Calculated properties

## zinc-blende GeSi, F interstitial, ordered structure, +1 charge state
r2SCAN results
remark: rough, as an atom is too loosely held to be harmonic; its structure depends on the supercell's size
radial force constant of the shortest F–Si pair: 13.9 eV/Å²
radial force constant of the shortest F–Ge pair: 3.3 eV/Å²
F–Ge stretching force constant for the 2nd nearest Ge atom: 1.4 eV/Å²
F–Si stretching force constant for the 2nd nearest Si atom: 1.1 eV/Å²
k_stretch(F–Ge) for the 3rd nearest Ge: 1.0 eV/Å²
k_stretch(F–Si) for the 3rd nearest Si: 1.0 eV/Å²

## O interstitial in 3:1:1 (In:Ga:Zn) amorphous In-Ga-Zn oxide, at a site where it rests at charge 0 as a peroxide ion, with O bonded to Zn at 1.97 Å, Ga at 2.04 Å, and O bonded to In at 2.09 Å, In at 2.19 Å, Fermi level at the conduction band minimum, against ½O2
HISS results
remark: a learned potential made the glass; not checked against measurements, and a related check on crystals missed; one site in one model; includes a lasting rearrangement of the glass
formation energy of the defect in the -2 charge state: -1.32 eV

## clean (100) surface of TiN, reaction Ta(NMe2)5 → Ta(NMe2)4* + NMe2* (dissociative adsorption), 1.16 nm² simulation cell
r²SCAN+rVV10 results
remark: crowded by its periodic images; its electronic state is in doubt
d(Ta–N) at the TS (bond cleaved): 2.62 Å
lower bound on the TS imaginary frequency: 45 1/cm

## HF attack on cluster-modeled low-k organosilicate (Si(OH)3-CH3) in water with Si-C bond rupture, etchant 1 mol dm⁻³, 1 additional explicit solvent water, associative mechanism
LC-ωPBE-D3(BJ)/SMD//B3LYP-D4 results
remark: this method missed its lab check; the change with temperature is unreliable
log10 k (Eyring, per bond, k in s⁻¹, 80 °C, 1 M etchant): -13.2

## Ru (P63/mmc, No. 194), ordered alloy with Ni substituting for 1 of 16 Ru atoms, cell formula Ru15Ni, SG P-6m2, charge 0, tensile axis [0001], other σij = 0
RPBE results
remark: not checked against measurements; earlier instabilities weren't tested; the pure host has one before its peak
ideal tensile strength (ITS, first local maximum in true stress): 33.0 GPa
engineering strain corresponding to the ideal tensile strength: 11.2 %
ideal tensile strength change (σ_alloy − σ_host)/σ_host: -17.1 %

## amorphous gallium-zinc oxide (5:1 Ga:Zn), Ga atom (bonded to 4 O; 3.96 Å from the defect) at interstitial H (charge -1; as H on metal; nearest metals Ga at 1.5 Å, Zn at 2.0 Å, Ga at 3.0 Å, Ga at 3.3 Å and Ga at 3.3 Å)
HSE06 on r²SCAN geometries results
remark: such values missed their lab check; a learned potential made the glass; usually not the lowest form at this charge; includes a lasting rearrangement of the glass
gallium-71 quadrupolar coupling C_Q: 16.7 MHz

## hafnon (HfSiO4), vacancy on the O sublattice next to a F substitutional on O, charge 0, spin 1/2, about Cs symmetry, nucleus: Hf with 6 O at 2.09 to 2.26 Å and 1 F at 2.27 Å, 3.05 Å from the atom with the most spin
HSE06 results
remark: this charge is never the stable one
Voronoi spin population of the atom: 0.172 electrons
atomic s spin population ρs (PAW sphere): 0.004 electrons
spin-up minus spin-down p occupation in the atom's PAW sphere: 0.005 electrons
d-orbital spin population in the atom's PAW sphere: 0.116 electrons

## diamond-cubic Ge, P interstitial, defect charge of +1
r²SCAN + T-matrix results
remark: not checked against measurements
lowest-lying phonon scattering resonance frequency, phase-shift derived, sharp or broad: 1.1 THz